First-principles data

Formula & Space group & Theory & Energy of mixing ΔE$_{mix}$ (reference states: CaPb$_{4}$Te$_{5}$ and CaPb$_{4}$Se$_{5}$, both in space group I4/m) [meV per atom] \\
\hline
CaPb4Te2Se3 & Cm & HSE06 & 21.72 \\